When NiSr$_{2}$F$_{6}$ (space group #147) (ion: F, by: vacancy, directions: 1) is calculated with r2SCAN+U+rVV10 (on a learned potential's structures, which DFT didn't relax again where its forces were small, with any size correction from that potential's own relaxations), the E$_{m}$(V_F) along the lowest-barrier path is 0.15 eV.